Calculated properties

| Compound | Symmetry | Theory | Heat of formation [eV atom⁻¹] |
|---|---|---|---|
| Ga2ZnSiP4 | I-42m | DFT (r2SCAN) | -0.46 |
| Ga4TaZr | Pmma | DFT (r2SCAN) | -0.39 |
| Be30La2Si3 | P-6 | DFT (r2SCAN) | -0.08 |
| Ag4Hg4V3O16As | P2 | DFT (r2SCAN) | -1.30 |
| AlZn | R-3m | DFT (r2SCAN) | 0.02 |
| ZrHf4Pb5O15 | R3m | DFT (r2SCAN) | -2.75 |
| ZrCs2O3 | Cmce | r²SCAN+rVV10 | -2.63 |
| Li3Cu(C5H4O3N2)(C6H4O3N)2(C7H4O3)·4H2O | P1 | r²SCAN+D4 | -0.61 |